Calculated properties

the (110) tetragonal intermetallic MgIn surface in P4/mmm (film thickness 9.3 Å) was studied in PBE, where its workfunction equals 3.91 eV.